Computed values

tetragonal Mg3Ag13 in P4mm; EAM (force field); shear modulus (Hill average): 22.42 GPa; Young's modulus (Hill average): 62.02 GPa; elastic constant C11: 101.6 GPa; elastic constant C12: 82.53 GPa; elastic constant C13: 81.18 GPa; elastic constant C33: 103.0 GPa
Ti2N2IBr in Pmm2; SevenNet-0+D3(BJ) (machine-learned potential); bulk modulus: 41 GPa